Task: estimate the GGA-PBEsol result for rhombohedral perovskite LaCuO₃ (uniaxial [112̄0] strain of +2.4%, laterally clamped).
Answer: lowest optical phonon at the zone centre (negative if imaginary) 50.04 cm⁻¹

Task: estimate the HSE06+D3(BJ) result for ZrSnPt₃Se₁₀ [#156].
Answer: density of states within about 0.4 eV of the Fermi level 0.091 states/eV per atom, shear modulus (Hill average) 36.72 GPa, Young's modulus (Hill average) 91.34 GPa, elastic constant C11 172.3 GPa, elastic constant C12 51.44 GPa and elastic constant C13 31.18 GPa

Task: estimate the HSE06 hybrid DFT result for W₂GaC [#194] (under an applied pressure of 3 GPa) (remark: without LO-TO splitting).
Answer: top optical phonon 670 cm⁻¹

Q: What does HSE06 hybrid DFT give for Cs2ClBr [P4/mmm]?
A: The volume is 46.8 Å³ per atom.

Task: estimate the HSE06 hybrid DFT result for W₂Ru₅Ir [#38] (remark: doubtful: it includes the strain energy of another functional's geometry).
Answer: energy of formation -0.20 eV per atom

Task: estimate the PET-OMat-S (machine-learned potential) result for Mg₂SeTe [#123].
Answer: lowest optical phonon at the zone centre (negative if imaginary) 30.46 cm⁻¹

Q: What does r2SCAN+SOC give for In2GaAlSbAs3 [P1] (remark: doubtful: it includes the strain energy of another functional's geometry)?
A: The energy of formation is -0.39 eV per atom.

Task: estimate the LC-ωPBE result for YScAlN₃ [#156] (uniaxial strain ∥ [11̄00]: +1.6%).
Answer: computed smallest direct gap 7.693 eV

Q: What does r2SCAN meta-GGA give for Pb₂BiSbSe₅ [#8] (remark: without LO-TO splitting)?
A: The top optical phonon is 198 cm⁻¹.

Q: What does r2SCAN meta-GGA give for Al₃GaSe₆ [#8]?
A: The mean electronic relative permittivity is 4.850 and the long-wavelength refractive index (mean over directions) is 2.202.

Q: What does revTPSS give for SrCaMgBiSb [#36] (remark: doubtful: it includes the strain energy of another functional's geometry)?
A: The energy of formation is -0.92 eV per atom.

Q: What does r2SCAN meta-GGA give for AlInGaBAs₄ [#6] (under an applied pressure of 3 GPa)?
A: The lowest optical phonon at the zone centre (negative if imaginary) is 56.54 cm⁻¹.

Task: estimate the GGA-PBEsol result for Cu3AsSe4 [I-42m] (+3% shear strain between [110] and [001]) (remark: without LO-TO splitting).
Answer: top optical phonon 226 cm⁻¹

Q: What does GGA-PBEsol give for orthorhombic perovskite SZO [#62] (+1% (001) biaxial strain)?
A: The lowest optical phonon at the zone centre (negative if imaginary) is 93.42 cm⁻¹, the mean electronic relative permittivity is 4.668 and the long-wavelength refractive index (mean over directions) is 2.161.

Task: estimate the r2SCAN meta-GGA result for Mg₃Ni₂Cu [#65].
Answer: density 4.956 g/cm³, mean distance to the nearest neighbour 2.623 Å, lattice constant a 4.345 Å, lattice constant b 13.04 Å, lattice constant c 3.001 Å and mean distance from the Ni site to its 14 nearest neighbours 2.813 Å

Task: estimate the GGA-PBEsol result for ZnCoP₂O₇ [#1].
Answer: largest spin moment on one atom 2.499 μB